crystal	space group	system	method	remark	result
rutile SnO₂	P4₂/mnm	Cr incorporated on the Sn sublattice, global-minimum configuration found for each charge state	HSE	the spin is unsure; the supercell may bias an open shell's anisotropy; not checked against measurements	slope of the formation energy with tensile biaxial strain in the (001) plane (charge +1, Fermi level at the valence band top) 132 meV/%; slope of the formation energy with tensile strain under uniaxial stress along [100] (charge +1, Fermi level at the valence band top) 27 meV/%
Cu(100) with no preadsorbed species	-	band of the antisymmetric Cu-N stretch of N bonded to two C and two Cu (mixed with the skeletal bend at N bonded to two C and two Cu; one mode per cell) at the reacting site after the step SiMe3(NMe2) → SiMe3* + NMe2*, in-plane cell area of 1.0 nm²	GGA-PBEsol	such values missed their lab check in r2SCAN+rVV10; the product may have lower forms	harmonic wavenumber 382 cm-1